Simulation summary

Compound	Space group	Method	HSE06 independent-particle birefringence in the long-wavelength limit	HSE06 independent-particle refractive index in the long-wavelength limit	experiment
gallium vanadate	I-4	HSE06 with independent particles, at long wavelengths	0.004	1.64	-
IrSr4O6	R-3c	HSE06 with independent particles, at long wavelengths	0.122	2.08	-
ilmenite-type MnZnO3	-	HSE06 with independent particles, at long wavelengths	0.073	2.33	-
InCd2AgSe4	I-42m	HSE06 with independent particles, at long wavelengths	0.014	2.49	-
manganese dioxide	I4/m	HSE06 with independent particles, at long wavelengths	0.158	2.37	MnO2 (phase not stated): refractive index 2.25 (at 589 nm)
Ti2GeO6	P-31m	HSE06 with independent particles, at long wavelengths	0.149	2.26	-
Sn7TiO16	Immm	HSE06 with independent particles, at long wavelengths	0.102	1.96	-
TaTmSr2O6	Imm2	HSE06 with independent particles, at long wavelengths	0.002	1.92	-
2H delafossite copper aluminum oxide	-	HSE06 with independent particles, at long wavelengths	0.232	2.06	-